* Cu3AuAl2 (C2/m): DFT (r2SCAN) energy width ΔE of the hyperbolic window 0.00 eV, mean imaginary dielectric constant ε₂ due to interband transitions at wavelengths of 800 to 2500 nm 43